| compound | space group | theory | result |
|---|---|---|---|
| Li2MgRhO4 | P2/m | r2SCAN | NN Rh–O separation 1.99 Å; NN Mg–O separation 2.06 Å; NN Li–O separation 2.07 Å |
| C17H15BrO | P21 | r2SCAN+rVV10 | number of electrons in occupied 4p states per Br atom 5.0; bromine 4p band centre (filled states only, valence band top at zero) -2.61 eV |
| Ba8PdPtAu2 | P2/m | r2SCAN | elastic tensor component C11 24.9 GPa; elastic tensor component C12 12.8 GPa; elastic tensor component C13 18.5 GPa; elastic tensor component C22 32.6 GPa; elastic tensor component C23 17.0 GPa; elastic tensor component C33 25.4 GPa |
| Ca2Ag3Sn4 | Fmmm | r2SCAN | NN Ag–Sn separation 2.87 Å; NN Ca–Sn separation 3.29 Å |
| LaMgNiAl | Cmc21 | r2SCAN | Mg quadrupolar coupling constant CQ (absolute value) 5.22 MHz; highest ν_NQR(Mg) 1.56 MHz; EFG Vzz (Ni) 9.76 ×10²¹ V/m²; asymmetry parameter of the electric field gradient at Ni 0.25; Ni quadrupolar coupling constant CQ (absolute value) 38.2 MHz; highest ν_NQR(Ni) 19.3 MHz |
| Y2ScP3 | I4/mmm | HSE06 | theoretical band-gap energy 0.00 eV |
| Zn7Al5 | C2/m | r2SCAN | volume-normalized absorption cross section of a small nanosphere in water (400–700 nm) 3.9 μm²/μm³; volume-normalized absorption cross section of a small nanosphere in water (700–1350 nm) 1.1 μm²/μm³ |
| C10H8N2O4Zn | P-1 | r2SCAN+rVV10 | formation energy per atom -0.26 eV per atom |
| Sr2PdGa3Ge4 | P-4m2 | r2SCAN | number of electrons in occupied 4d states per Pd atom 9.4; centre of gravity of the occupied Pd 4d states with respect to the Fermi energy -3.13 eV; number of electrons in occupied 4s states per Ga atom 1.1; centre of gravity of the occupied Ga 4s states with respect to the Fermi energy -7.08 eV; number of electrons in occupied 4p states per Ga atom 2.2; centre of gravity of the occupied Ga 4p states with respect to the Fermi energy -4.34 eV |
| La2IrCl | R-3m | r2SCAN+rVV10 | interband ε2 at 3 eV 9.4; interband ε2 at 5 eV 8.3 |
| CaYO2Cl | C2/m | r2SCAN | volume 18.9 Å^3/atom |
| C10H14O3S2 | P21 | r2SCAN+rVV10 | formation energy per atom -0.21 eV per atom |